First-principles data

At the RPBE//rev-vdW-DF2 level, anti-ReO3 Cu₃N (remark: not checked against measurements) shows a formation energy of 0.34 eV atom⁻¹. As measured, Cu3N (Pm-3m) has a formation enthalpy of 74.4 kJ/mol (D0_9, 298.15 K).